Simulation summary

rev-vdW-DF2 with HSE06 band edges predicts that Ar_i in boron carbide (B4C) (space group Cm) (with the pure elements as reservoirs) (remark: a lower state may be missing; the guest may have taken a host atom's site; not checked against measurements) has a formation energy with the Fermi level at midgap of 10.84 eV and an equilibrium charge state for a mid-gap Fermi level of 0.00 e.

PBEsol on HSE06 geometries gives Os_Ti in antiferrodistortive strontium titanate (charge -1, spin 1/2, about C4h symmetry, nucleus: O with 2 Ti at 1.92 to 1.99 Å and 2 Sr at 2.66 to 2.71 Å, 4.4 Å from the atom with the most spin, mean of 8 alike) (remark: some of the distortion may be the host's own) an isotropic hyperfine parameter a for ¹⁷O of -0.19 MHz, an anisotropic ¹⁷O hyperfine coupling constant b (A∥ = a + 2b) of -0.16 MHz, a CQ(¹⁷O) of -0.54 MHz and a spin-up minus spin-down electron count in the atom's Voronoi cell of 0.000 electrons.

HISS predicts that H interstitial near the amorphous La2O3/amorphous SiO2 interface (4.0 Å into the amorphous La2O3 from interface 1, bonded to 1 La + 1 O at charge +1, bonded to 3 La at charge -1, Fermi level at the VBM of amorphous La2O3, against H2 molecules) (remark: one site in one model; includes a wider rearrangement of the stack; not checked against measurements) has an E^f (q = -1) of 3.83 eV.

rev-vdW-DF2 predicts that the reaction Ir(MeCp)* + O* → Ir* + cyclo[C(CH3)CH(O)CHCHCH]* on Ir(100) (remark: this method puts whole depositions too far uphill) has a reaction energy E_rxn, non-interacting separate adsorbates of 0.69 eV.

PBEsol gives the band of the bend of CH bonded to two C and Hf (the 5th highest in wavenumber of 6 such; 6 modes per cell) at the reacting site after the step Si-H* + Hf(MeCp)2Me(OMe) → Si-Hf(MeCp)2(OMe)* + CH4 on H-terminated Si(100)-(2×1) (one H per dimer atom) (1.2 nm² cell) (remark: not checked against measurements; the product may have lower forms; rough, from few k-points) an absolute IR intensity A per cell (E ∥ surface, both directions summed) of 340 km/mol.

DD-PBE0 on HSE06 geometries gives a Ti_Si-Si_N pair in β-silicon nitride (charge +2, spin 3/2, on the N site with 3 Si at a mean 1.74 Å, about Cs symmetry, nucleus: Si with 4 N at 1.71 to 1.78 Å, 3.09 Å from the atom with the most spin, mean of 2 alike) (remark: the ground state is unsure; the isotropic part lacks core polarization) an isotropic part of the ²⁹Si hyperfine tensor of -5.62 MHz and an anisotropic HF interaction constant b for ²⁹Si (defined by A∥ = a + 2b) of -0.39 MHz.

r2SCAN gives a V_P-N_P pair in cubic gallium phosphide (charge -1, C1 symmetry) a ⟨d(N–Ga)⟩ (defect N, 4 neighbors, 64-site cell, 1 k-point) of 2.055 Å and a total spin moment m_spin of 0 μB.

r2SCAN+rVV10 predicts that the reaction Si-O + HBr → Si-Br + H-O of one molecule with one Si-O bond in fluorosilicate glass (SiOF) with 7 atomic percent fluorine (model composition Si36F8O68) (at one 1.62 Å bond picked for a low transition state, with the attacked Si bonded to 1 F and 3 O, and the leaving O to 2 Si at an angle of 133° to the bond) (remark: the glass is a bond-switching model) has a ZPVE contribution to the reactant-complex energy (w.r.t. the infinitely separated molecule and glass) of 0.03 eV and a ZPE-corrected minus uncorrected reaction energy (both measured from the free gas and the empty glass) of 0.13 eV.

r2SCAN with a full core hole gives an O atom (neighbours Ga at 1.82 Å (which has 4 O), Ga at 1.85 Å (4 O), In at 2.17 Å (5 O)) in amorphous indium gallium zinc oxide with an atomic ratio of In:Ga:Zn = 3:1:2 (defect-free, quenched sample 5, 1 eV broadening, energy scale calibrated to ZnO's measured peak) (remark: such values missed their lab check; a learned potential made the glass) a rising-edge energy at 0.25 Mb in the O K-edge absorption spectrum of 532.62 eV, a normalized first moment of the O K-edge XAS spectrum over 528–548 eV of 538.59 eV, an O K-edge XANES peak energy (peak 1 of 2) of 536.2 eV and a position of the 2nd of 2 oxygen K-edge absorption peaks of 544.9 eV.

ωB97M-V without VV10//ωB97X-D3(BJ) gives gaseous BH(tBu)2 (name: bis(tert-butyl)borane) (remark: not checked against measurements) an orientationally averaged static electronic polarizability of 17.1 Å³.

HSE06 on r2SCAN geometries gives an O atom (bonded to 1 Ga and 2 Zn; 1.60 Å from the defect) at interstitial H (charge -1; as a hydroxyl; nearest metals Zn at 2.4 Å, Zn at 2.4 Å, Zn at 2.5 Å, Zn at 2.6 Å and Ga at 2.7 Å) in amorphous Ga-Zn oxide (Ga:Zn = 1:1) (remark: such values missed their lab check; a learned potential made the glass; metals trap two of the electrons; includes a lasting rearrangement of the glass) a ¹⁷O quadrupolar coupling constant C_Q of 2.95 MHz.

RPBE on r2SCAN geometries gives W on Ni's site in amorphous Ni55W45 (mean over sites) (remark: not checked against measurements; a learned potential made the glass) a ΔE_sub, reference: bulk W, bulk Ni of 0.63 eV.

HSE06 predicts that Mg on Se's site in free-standing monolayer 2H-WSe2 (remark: such sites, shapes and spins missed their lab check) has a N_↑ − N_↓ (q = -1) of 1 μB, a shortest Mg–W interatomic distance at charge -1 of 2.72 Å and a Mg Bader charge, charge state -1 of 1.46 e.

r2SCAN-D4//ωB97X-D3(BJ) predicts that the gas-phase protolysis Hf(N(CH3)2)3Cp + HCOOH → Hf(N(CH3)2)3(HCOO) + CpH (remark: the same calculation in ωB97M-V missed its lab check on activation energies; part of the path wasn't followed, so the barrier may be higher) has an enthalpy of activation at 298 K (singlet pathway, from separated reactants) of 20.4 kJ/mol.

RPBE on r2SCAN geometries gives Re_Hf in hafnium diboride (HfB2) (space group P6/mmm) (rich limits set by the pure elements or spontaneous vacancies, ignoring other compounds) (remark: not checked against measurements; may not be converged with the cell's size) a heat of solution of bulk rhenium at the Hf-rich limit of 3.89 eV and a heat of solution of bulk rhenium at the B-rich limit of 0.96 eV.

BEEF-vdW on rev-vdW-DF2 geometries gives an ordered monolayer of the alcohol C10H5F17O (R-OH → RO* + H*, R = 1H,1H,2H,2H-perfluorodecyl, H* on a surface anion) on unmodified AlN (10-10) surface (remark: not checked against measurements; a small difference, which magnifies errors) an energy change per molecule added on taking the packing density from 2.16 to 2.59 per nm² (negative if energy is released) of -4.4 eV and an energy change per molecule added on taking the packing density from 2.59 to 3.24 per nm² (negative if energy is released) of -4.0 eV.

B2GP-PLYP-D3(BJ)//ωB97X-D3(BJ) gives the gas-phase dissociative ionization e⁻ + VCl3(OtBu) → VCl3 + OtBu⁺ (rearranged) + 2 e⁻ (remark: not checked against measurements) a reaction threshold energy from thermochemistry at 0 K of 9.67 eV.

HSE06 gives substitutional Ni on the W site with an adjacent H adatom in freestanding single-layer 2H-WS2 (remark: such values missed their lab check) a (−/2−) level relative to the valence band maximum of 2.56 eV, a (−/2−) level's depth below the conduction band minimum of -0.20 eV and a defect level ε(-1/-2) with respect to the vacuum level of -3.55 eV.

r2SCAN predicts that Be_i diffusion in Ti2CN (space group I4_1/amd) (an ordered alloy) (remark: not checked against measurements) has an Em along [100] of 1.78 eV, an Em (3D) of 1.92 eV and a dissolution energy of Be at the rate-limiting saddle point (reference: bulk beryllium) of 5.24 eV.

r2SCAN+rVV10 gives boron nitride (BN) (space group P6_3/mmc) (layered hexagonal structure, in tension along [2-1-10], other stresses relaxed) (remark: past the first instability in r2SCAN+rVV10) a [0001] lateral strain at a longitudinal tensile strain of 25% of -4.7 %, a [0001] lateral strain at a longitudinal tensile strain of 27.5% of -5.9 %, a [0001] lateral strain at a longitudinal tensile strain of 30% of -7.0 %, a [0001] lateral strain at a longitudinal tensile strain of 32.5% of -8.6 %, a [0001] lateral strain at a longitudinal tensile strain of 35% of -10.7 % and a [0001] lateral strain at a longitudinal tensile strain of 37.5% of -12.8 %.

r2SCAN gives an O atom (bonded to 4 In; 3.33 Å from the defect) at an O vacancy (charge 0; the missing O was bonded to 4 In; nearest metals In at 1.7 Å, In at 2.2 Å, In at 2.3 Å, In at 2.6 Å and In at 3.8 Å) in amorphous In2O3 (remark: such values missed their lab check; a learned potential made the glass; it may ionize in a larger cell; includes a lasting rearrangement of the glass) a ¹⁷O quadrupolar coupling constant C_Q of 1.76 MHz and an EFG asymmetry parameter η of 0.43.

rev-vdW-DF2 gives monolayer SnSSe on monolayer ZrS2, S-Sn-Se from the bottom, in AbC BcA stacking (sites lettered from the bottom, anions in capitals, strained to a common lattice) (remark: not checked against measurements) a valence band edge referenced to the upper vacuum level of -6.016 eV and a conduction band edge Ec relative to the vacuum level on the upper side of -5.347 eV.

r2SCAN+rVV10 gives ZrO2:(Zn,W) in the polar Pca2₁ phase, on 6.25% and 6.25% of cation sites respectively (stress-free, one quasi-random Zr28Zn2W2O64 cell) (remark: not checked against measurements) a computed band gap (counting any defect levels) of 2.92 eV.

LDA gives Sr-site co-doped Ruddlesden-Popper Sr5Ti4O13 (1 La + 1 Na per 2-formula-unit cell) (lowest arrangement found, stress-free, space group C2, the ideal Ruddlesden-Popper cell's axes a ≤ b, single domain at 0 K and fixed strain) (remark: the same calculation in r2SCAN+rVV10 missed its lab check; functionals disagree on whether it's polar; the cell is polar, so this may be a frozen ferroelectric's response; its symmetry isn't settled) a b-axis relative permittivity between −1 and +1 MV/cm of 117, a change in polarization along b on applying 1 MV/cm of 10.27 μC cm⁻² and an energy storage density at 1 MV/cm along b of 4.40 J/cm³.

r2SCAN with a full core hole gives an O atom (neighbours Ga at 1.89 Å (which has 4 O), Ga at 1.93 Å (4 O), Ga at 2.07 Å (4 O); 3.15 Å from the defect) at an O vacancy (charge +2; the missing O was bonded to 2 Ga and 2 Zn; nearest metals Ga at 2.2 Å, Ga at 2.4 Å, Zn at 2.5 Å, Zn at 2.8 Å and Ga at 3.4 Å) in amorphous Ga-Zn mixed oxide with a molar Ga-to-Zn ratio of 5:1 (remark: such values missed their lab check; a learned potential made the glass) a chemical shift of the O K absorption edge onset vs. the same atom with the defect absent of 0.12 eV and a shift of the intensity-weighted mean energy of the O K-edge absorption vs. the same atom with the defect absent of 0.15 eV.

r2SCAN+rVV10 on rev-vdW-DF2 geometries gives an ordered monolayer of the carboxylic acid C5H10O2 (R-COOH → RCOO* + ½ H2, R = butyl) on clean Re(0001) (remark: not checked against measurements; a small difference, which magnifies errors) an energy change per molecule added on taking the packing density from 3.81 to 4.36 per nm² (negative if energy is released) of -2.1 eV and an energy change per molecule added on taking the packing density from 4.36 to 5.08 per nm² (negative if energy is released) of -1.5 eV.

rev-vdW-DF2//r2SCAN+rVV10 gives the reaction O-Ta(NMe2)4* + OH → O-Ta(NMe2)3(NMeCH2)* + H2O (hydrogen abstraction by a radical; following O-H* + Ta(NMe2)5 → O-Ta(NMe2)4* + HNMe2; the grafted Ta is bonded to one O of the surface) on α-cristobalite SiO2(101) with 4.9 single silanols per nm² (1.63 nm² cell) (remark: not checked against measurements; no saddle was found) a maximum rise in energy from any state to a later one on the full reaction and desorption profile of 0.23 eV.

r2SCAN predicts that an In atom (bonded to 6 O; to 5 O without the defect; 2.64 Å from the defect) at interstitial H (charge +1; as a hydroxyl; nearest metals Zn at 2.3 Å, In at 2.6 Å, In at 2.6 Å, In at 2.6 Å and In at 3.0 Å) in amorphous indium gallium zinc oxide with an atomic ratio of In:Ga:Zn = 3:1:1 (remark: such values missed their lab check, which had only other elements; a learned potential made the glass; the structure isn't a minimum in HSE06; includes a lasting rearrangement of the glass) has a nuclear quadrupole interaction constant C_Q(¹¹⁵In) of -122 MHz and an EFG asymmetry parameter η of 0.85.

r2SCAN predicts that Sb interstitial in a-W4N (relaxed from the largest voids, mean over sites) (remark: a learned potential made the glass) has a net Bader charge on Sb at the saddle point of the lowest-barrier jump of -0.38 e, a Bader volume of Sb at the transition state of the easiest hop of 20.3 Å³, a magnetic moment of Sb at the easiest hop's saddle of 0 μB and a distance from Sb to its nearest atom at the easiest hop's saddle of 2.57 Å.

HSE06 predicts that Sb incorporated in place of trivalent Ge (bonded to three Ge) near the interface of the GeO2/Ge(001) stack (1.4 Å into the Ge from interface 2) (remark: one site in one model) has a net spin moment of the cell at charge 0 of 0.00 μB, a nearest-neighbor distance of the Sb atom, to Ge, charge state 0 of 2.655 Å and an intrinsic atomic orbital charge, Sb atom, q = 0 of 0.28 e.

HSE06 predicts that Au on Si's site in Si2CN4 (space group Aea2) (remark: this charge state isn't settled) has a distance between Au and its nearest neighbor N in the -1 charge state of 1.99 Å, a gold displacement from the lattice site in the -1 charge state of 0.57 Å, a distance between Au and its nearest neighbor N in the -2 charge state of 2.02 Å, a gold displacement from the lattice site in the -2 charge state of 0.74 Å, a distance between Au and its nearest neighbor N in the -3 charge state of 2.04 Å and a gold displacement from the lattice site in the -3 charge state of 1.10 Å.

HSE06 on r2SCAN geometries predicts that an O atom (bonded to 2 In and 1 Ga; 2.96 Å from the defect) at interstitial H (charge -1; as H on metal; nearest metals In at 1.9 Å, In at 2.2 Å, In at 2.7 Å, In at 2.8 Å and Ga at 2.9 Å) in amorphous indium gallium zinc oxide with an atomic ratio of In:Ga:Zn = 3:2:1 (remark: such values missed their lab check; a learned potential made the glass; usually not the lowest form at this charge) has a ¹⁷O quadrupolar coupling constant C_Q of 5.15 MHz.